Computed values

Task: estimate the RPBE result for Sb substituting for Si at the (113) twin boundary in C54 TiSi2 (one solute atom per 0.72 nm², with a the shortest axis and c the longest) (remark: not checked against measurements; the fracture surfaces are metastable).
Answer: Rice-Wang change in the work of separation per solute atom (negative if embrittling) (solute at its most stable site on either fracture surface) -1.23 eV

Q: What does r2SCAN give for an In atom (neighbours O at 2.06, 2.07, 2.09, 2.18 and 2.46 Å; nearest metal In at 3.15 Å; 2.09 Å from the defect) at an O vacancy (charge +1; the missing O was bonded to 2 In and 1 Ga; nearest metals In at 2.0 Å, In at 2.1 Å, Ga at 2.3 Å, Ga at 3.5 Å and In at 3.8 Å) in amorphous InGaZnO4 (cooled at 270 K/ps) (remark: not checked against measurements; a learned potential made the glass; this method's Ga and In couplings were 30 to 70% too small in two measured radicals; the isotropic part lacks core polarization; this form is never the stable one in HSE06)?
A: The isotropic ¹¹⁵In hyperfine coupling is 241 MHz, the principal ¹¹⁵In hyperfine value (smallest in size) is 231 MHz, the principal ¹¹⁵In hyperfine value (middle in size) is 232 MHz and the principal ¹¹⁵In hyperfine value (largest in size) is 260 MHz.

Q: What does r2SCAN+rVV10//rev-vdW-DF2 give for cyclo[CH(O)CHCHCHCHCH]* + O* → cyclo[CCHCH(O)CHCHCH]* + OH* on Ir(211) (remark: not checked against measurements)?
A: The reaction energy (each species adsorbed separately) is 0.54 eV.

Task: estimate the HSE06-D3(BJ)//r2SCAN+rVV10 with a CCSD(T) cluster correction result for the etch step (*Si)2(*SiCl)Si• + CH3F(g) → (*Si)2(*SiCl)SiF + CH3(g) (the dangling bond taking F from CH3F) on dimerized Si(100)-(2×1) with one terminal Si-Cl bond per dimer atom (1.18 nm² cell) (remark: not checked against measurements).
Answer: adsorption energy before reaction (negative if bound) -0.17 eV, reaction energy (from the separated reactants to the separated products) -0.91 eV, reaction energy (from the separated reactants to the adsorbed products, before desorption) -1.01 eV and desorption energy of the gaseous product 0.10 eV

Task: estimate the RPBE//r2SCAN+rVV10 result for the etch step HBr(g) → Br (on 3 In) + H (on 1 O) (HBr splitting its H-Br bond, starting over In and O) on clean In2O3(111) surface of the bixbyite phase (1.78 nm² cell) (remark: not checked against measurements).
Answer: reaction energy (from the separated reactants to the product) -2.07 eV

Q: What does PBE0-D3(BJ)//ωB97X-D3(BJ) give for the electron-impact fragmentation of GeF4(PH3) gas into the anion GeF4⁻ and the cation PH3⁺ (remark: not checked against measurements)?
A: The thermochemical threshold energy at 0 K is 8.37 eV.

Q: What does r2SCAN+rVV10 give for HCl adsorbed on bare diamond(100), with symmetric dimers (2×1) (coverage 0.99 per nm², intact) (remark: a lower magnetic state wasn't used; at best metastable, as a reacted form is lower in r2SCAN+rVV10)?
A: The net Bader charge on the adsorbate is -0.04 e and the vacuum level shift on adsorption is 0.31 eV.

Task: estimate the RPBE//rev-vdW-DF2 result for the elementary step SiCl3* → SiCl2* + Cl* at the Co/Si-terminated (110) surface of CoSi2 (remark: not checked against measurements).
Answer: reaction energy (each species adsorbed separately) 0.01 eV

Q: What does r2SCAN+rVV10 on rescaled rev-vdW-DF2 geometries give for the NiSi(010) slab with one I atom substituted at the Si site 5.0 Å below its Ni/Si-terminated surface (axes b < a < c) (remark: the same calculation in rev-vdW-DF2 missed its lab check on pure metals)?
A: The substitution energy (I taken from gaseous HI minus ½ H2, Si returned to solid Si) is 3.87 eV.

Q: What does PBEsol give for rutile TiO2 with 1 Ti replaced by Si in a supercell of 8 formula units ((110) film clamped to the lattice of IrO2, space group Cm, the ideal rutile cell's axes a ≤ b) (remark: the same calculation in r2SCAN+rVV10 missed its lab check; for one orientation of the dopants; the cell is polar, so this may be a frozen ferroelectric's response; r2SCAN+rVV10 missed a lab check of how strain shifts anatase's soft mode; undoped rutile TiO2 comes out much too soft)?
A: The soft-mode frequency along a is 127 cm-1, the soft-mode frequency along b is 127 cm-1, the soft-mode frequency along c is 200 cm-1, the soft-mode share of the ionic permittivity along a is 0.13, the soft-mode share of the ionic permittivity along b is 0.13 and the soft-mode share of the ionic permittivity along c is 0.11.

Task: estimate the B3LYP-D4/C-PCM result for the second transition state for Si–N bond breaking in SiBN wet etching by aqueous F⁻ (cluster model Si(NH2)3-NHBH2) (3 further explicit waters, etchant at 1 mol/L, associative path; at this point: Si-N breaks and H transfer).
Answer: Si-N distance (bond to the leaving group) 2.158 Å and magnitude of the imaginary frequency 678 cm-1

Task: estimate the r2SCAN result for a Ga atom (bonded to 4 O; 2.63 Å from the defect) at interstitial H (charge -1; as a hydroxyl; nearest metals Zn at 2.5 Å, Ga at 2.6 Å, In at 2.8 Å, In at 2.9 Å and In at 3.0 Å) in amorphous indium gallium zinc oxide with an atomic ratio of In:Ga:Zn = 2:3:1 (remark: such values missed their lab check; a learned potential made the glass; metals trap two of the electrons, and in HSE06 such forms are almost never as stable as charge +1; includes a lasting rearrangement of the glass; the sign means little, as η is near 1).
Answer: quadrupole coupling C_Q of ⁷¹Ga -19.9 MHz and field-gradient asymmetry η 0.98

Q: What does r2SCAN+rVV10//rev-vdW-DF2 give for solid In(C7H9O2)3 (C7H9O2 has SMILES CC(=O)C1=C([O-])CCC1) (molecular crystal, space group P21/c, 4 formula units per primitive cell, hypothetical packing copied from the Al analogue) (remark: the same calculation in rev-vdW-DF2 missed its lab check on differences between like compounds)?
A: The static sublimation energy (no vibrations) is 195.8 kJ/mol and the sublimation enthalpy at 298 K (estimated as the static energy minus 2RT) is 190.8 kJ/mol.

Task: estimate the r2SCAN+rVV10 result for the etch step (*Ge)(*GeH)(*Si)Si(OH) + HF(g) → (*Ge)(*GeH)SiF(OH) + *SiH (HF breaking the Si-Si back bond) on Si0.5Ge0.5(100), with OH on each dimer's Si and H on its Ge, on alternate sides of the row (at the Si that starts bonded to O at 1.66, Si at 2.36, Ge at 2.40 and Ge at 2.47 Å, whose 2.36 Å bond breaks, 1.22 nm² cell) (remark: one random arrangement of the alloy).
Answer: Si-F distance at the transition state (a bond that the reaction forms) 2.14 Å, Si-H distance at the transition state (a bond that the reaction forms) 1.68 Å, F-H distance at the transition state (a bond that the reaction breaks) 1.36 Å, Si-Si distance at the transition state (a bond that the reaction breaks) 2.70 Å and lower bound on the transition state's imaginary frequency 771 cm-1

Q: What does HSE06-D3(BJ)//r2SCAN+rVV10 give for the etch step SF4(g) → F (on 1 Mg) + SF3 (on 2 Mg and 1 O) (SF4 breaking its S-F bond) on bare MgO(100) (1.41 nm² cell) (remark: not checked against measurements; the path starts from an adduct)?
A: The adsorption energy before reaction (negative if bound) is -1.34 eV.

Q: What does HSE06-D3(BJ)//r2SCAN+rVV10 give for the etch step (*O)3SiF + COF2(g) → (*O)2SiF2 + *OCOF (COF2 breaking the Si-O back bond) on OH-terminated SiO2(101) (α-cristobalite, single silanols, 4.9 OH nm⁻²) (1.63 nm² cell) (remark: not checked against measurements)?
A: The adsorption energy before reaction (negative if bound) is -0.43 eV, the reaction energy (from the separated reactants to the product) is 0.12 eV and the reaction energy (from the separated reactants to the product, at the best site found) is -0.05 eV.

Q: What does harmonic transition-state theory on r2SCAN+rVV10//rev-vdW-DF2 give for MoO2Cl2* + H* → MoO2Cl* + HCl* on Mo(111) (remark: the same calculation in rev-vdW-DF2 missed its lab check on barriers; probably too high; only an estimate, as no saddle converged; a reactant or product has no intact minimum)?
A: The log10 of the forward rate constant in s⁻¹ (200 °C, per site at unit coverages) is -15.2, the log10 of the forward rate constant in s⁻¹ (300 °C, per site at unit coverages) is -9.9 and the log10 of the forward rate constant in s⁻¹ (400 °C, per site at unit coverages) is -6.1.

Task: estimate the RPBE//rev-vdW-DF2 result for Al(C2H5)3* + ScI3* -> Al(C2H5)3I* + ScI2* on Al/Sc-terminated Al3Sc (111).
Answer: activation barrier from the separately adsorbed reactants 1.15 eV

Q: What does harmonic transition-state theory on rev-vdW-DF2 give for Cl loss from Ta(NH2)Cl4* to give Ta(NH2)Cl3* and Cl* on the N-terminated (10-11) facet of epsilon-TaN (remark: this method missed its lab check on barriers)?
A: The log10 of the backward rate constant in s⁻¹ (300 °C, per site at unit coverages) is -0.2.

Task: estimate the r2SCAN result for a stack of orthorhombic Hf0.5Zr0.5O2 between TiN(111) electrodes with 5.6 more O per nm² (interface 1) (remark: one small model of the interface; the same calculation in HSE06 failed its lab check on electron barriers).
Answer: hole barrier from the Fermi level to the oxide's VBM 4.30 eV

Task: estimate the r2SCAN+rVV10 result for CF adsorbed on hydroxylated monoclinic ZrO2(-111) with 4.5 × 10¹⁴ bridging OH per cm² (coverage 0.75 per nm², intact) (remark: at best metastable, as a reacted form is lower in r2SCAN+rVV10; a bond of the surface opens).
Answer: shortest bond from adsorbate C to surface Zr 2.33 Å, shortest bond from adsorbate C to surface O 1.32 Å and largest change in C-F bond length on adsorption 0.112 Å

Q: What does HSE06 on r2SCAN geometries give for an O atom (bonded to 3 In and 1 Ga at 1.99 to 2.58 Å) in amorphous In-Ga-Zn oxide (In:Ga:Zn = 2:2:1) (defect-free, quenched sample 5) (remark: such values missed their lab check; a learned potential made the glass)?
A: The quadrupole coupling C_Q of ¹⁷O is 3.43 MHz.

Q: What does r2SCAN give for Ag in an interstitial position in monoclinic HZO (HfZrO4) in Pc (an ordered alloy, in the lowest form on its migration path) (remark: a rival form or path lies close; not checked against measurements)?
A: The lowest principal value of the elastic dipole (positive if it expands the crystal) (charge +1, Fermi level at the valence band top) is 18.0 eV, the middle principal value of the elastic dipole (positive if it expands the crystal) (charge +1, Fermi level at the valence band top) is 22.6 eV and the highest principal value of the elastic dipole (positive if it expands the crystal) (charge +1, Fermi level at the valence band top) is 28.6 eV.

Task: estimate the r2SCAN-D4//ωB97X-D3(BJ) result for the gas-phase dissociative electron attachment e⁻ + ZnMe(NHtBu) → ZnMe + NHtBu⁻ (remark: not checked against measurements).
Answer: thermochemical threshold energy at 0 K 2.54 eV

Task: estimate the r2SCAN ΔSCF result for Si on N's site in β-Si3N4 in P63/m (charge +1, on the N site with 3 Si at 1.73 Å, atom: Si with 1 N at 1.94 Å and 3 Si at 2.18 Å, part of the defect) (remark: such values missed their lab check; the frozen core may make Si's shifts 10 to 20% too large).
Answer: core-level Si 2p binding-energy shift (relative to the perfect crystal) -2.47 eV, initial-state part of the Si 2p shift (relative to the perfect crystal) -1.91 eV and final-state (screening) part of the Si 2p shift (relative to the perfect crystal) -0.56 eV

Task: estimate the r2SCAN with half a core hole result for the O atom (of those within 4 Å) whose 1s level changes most at an O vacancy (charge +2) in indium gallium oxide (amorphous, 3 In per 1 Ga) (remark: such values missed their lab check; a learned potential made the glass; some sites include a lasting rearrangement of the glass).
Answer: onset of the O K-edge absorption (where the cross-section reaches 0.25 Mb, with 1 eV broadening, calibrated to ZnO's measured peak, mean over 16 sites) 531.55 eV, onset of the O K-edge absorption (where the cross-section reaches 0.25 Mb, with 1 eV broadening, calibrated to ZnO's measured peak, lowest of 16 sites) 530.66 eV, onset of the O K-edge absorption (where the cross-section reaches 0.25 Mb, with 1 eV broadening, calibrated to ZnO's measured peak, highest of 16 sites) 532.28 eV, scatter (1σ) of the onset of the O K-edge absorption (over 16 sites) 0.45 eV, onset of the O K-edge absorption (where the cross-section reaches 0.25 Mb, with 1 eV broadening, calibrated to ZnO's measured peak, mean over the 5 sites where it's bonded to 2 In and 1 Ga) 531.66 eV and onset of the O K-edge absorption (where the cross-section reaches 0.25 Mb, with 1 eV broadening, calibrated to ZnO's measured peak, mean over the 4 sites where it's bonded to 3 In and 1 Ga) 531.74 eV

Q: What does rev-vdW-DF2 give for the sublimation Cu2(iPr-guan)2(s) → Cu2(iPr-guan)2(g) (molecular crystal, space group C2221, 2 formula units per primitive cell) (remark: this method missed its lab check on differences between like compounds; probably too high, as the crystal has no thermal expansion or disorder)?
A: The sublimation entropy at 298 K and 1 bar is 240 J/(mol K).

Q: What does r2SCAN give for a Li-on-Ga substitution next to a N-on-O substitution in beta-gallium oxide in C2/m (in its lowest form at each charge) (remark: the supercell may bias an open shell's anisotropy; not checked against measurements)?
A: The slope of the formation energy with tensile biaxial strain in the (001) plane (charge +1, Fermi level at the valence band top) is -61 meV/% and the slope of the formation energy with tensile strain under uniaxial stress along [100] (charge +1, Fermi level at the valence band top) is -21 meV/%.

Q: What does rev-vdW-DF2 give for Ru(acac)3(ads) on Ru(10-15) (acac: acetylacetonate) (remark: this method missed its lab check on binding energies)?
A: The harmonic free energy of adsorption at 10 Pa (200 °C) is -3.86 eV, the harmonic free energy of adsorption at 10 Pa (300 °C) is -3.48 eV and the harmonic free energy of adsorption at 10 Pa (400 °C) is -3.10 eV.

Task: estimate the r2SCAN result for an interstitial Li solute atom in hydrogenated amorphous silicon carbonitride SiCN:H (21% H) (charge 0, mean over cells) (remark: the glass is a bond-switching model; charge or spin leaves the guest in some cells).
Answer: Bader charge of Li (at the transition state of migration) 0.91 e, net spin moment (at the transition state of migration) 1 μB, distance from Li to its nearest atom (at the transition state of migration) 1.84 Å and strain energy of the glass (at the transition state of migration) 0.69 eV

Q: What does ωB97M-V//ωB97X-D3(BJ) give for gaseous PCl2(NEtMe) (name: dichloro(ethylmethylamino)phosphine) (remark: the ion is at best metastable)?
A: The change in the cation's energy on relaxing from the neutral's geometry is -0.70 eV.

Q: What does a collision-limit estimate on ωB97M(2)//PBE0-D3(BJ) give for the gas-phase reaction TaCl4(OMe) → TaCl3(OMe) + Cl (remark: not checked against measurements)?
A: The log10 of an upper bound on the high-pressure rate constant in s⁻¹ (200 °C) is -24.7, the log10 of an upper bound on the high-pressure rate constant in s⁻¹ (300 °C) is -17.4 and the log10 of an upper bound on the high-pressure rate constant in s⁻¹ (400 °C) is -12.2.